Computed values

formula & space group & theory & remark & formation energy [eV/atom] \\
\hline
trigonal Cr4Cd2CAs & P-3m1, trigonal & PET-OMat-S (machine-learned potential) & not the ground state; doubtful: it relaxed to a cell whose proportions differ from the given one's by over 8% & 0.25 \\
tetragonal MnPtCo2 & P4/mmm, tetragonal & RPA@PBEsol & doubtful: it includes the strain energy of another functional's geometry & -0.05 \\
monoclinic InAl2NAsP & Pm, monoclinic & r²SCAN & - & -0.53 \\
tetragonal MgPtGa & I4mm, tetragonal & DFT-LDA & - & -0.62 \\
rhombohedral CrRh & R-3m, rhombohedral & GGA-PBEsol & not the ground state; doubtful & 0.04 \\
AlScPt2Ga2 & P-3m1 & PET-MAD-S 1.6 (machine-learned potential) & - & -0.88 \\
orthorhombic CP2OSe2 & P2_12_12_1, orthorhombic & MS1 & doubtful: it includes the strain energy of another functional's geometry & 0.49 \\
LaPdIn & P-6m2 & AM05 & - & -0.67 \\
RbGeBi & P63mc & GAM & - & -0.10 \\
monoclinic Cu2HgSiSeS2Te & Cm, monoclinic & r²SCAN & - & -0.35 \\
orthorhombic Sc2PtCoGa4 & Amm2, orthorhombic & r²SCAN & - & -0.73 \\
monoclinic C10H16N2O3Te4 & C2/c, monoclinic & PBEsol+D3 & doubtful: it includes the strain energy of another functional's geometry & -0.08 \\